Simulation summary

Hf$_2$NbV$_5$S$_{12}$ (space group P1), (001) biaxial strain, ε = +1.2% | DFT (r2SCAN) | energy relative to the unstrained cell: 2.291 meV/atom | mean in-plane stress, positive in tension: 1.504 GPa
orthorhombic SrCuO$_2$, (010) biaxial strain, ε = -3% | DFT-PBEsol | energy relative to the unstrained cell: 13.56 meV/atom | mean in-plane stress, positive in tension: -5.327 GPa
MgRuPdIn (space group F-43m), -1.6% biaxial strain in the (111) plane | PET-OMAD-S (machine-learned potential) | energy relative to the unstrained cell: 7.587 meV/atom | mean in-plane stress, positive in tension: -4.888 GPa
MgPb5SSe5 (space group P2/m), +4.5% biaxial strain in the (001) plane | DFT (LDA) | energy relative to the unstrained cell: 25.14 meV/atom | mean in-plane stress, positive in tension: 3.339 GPa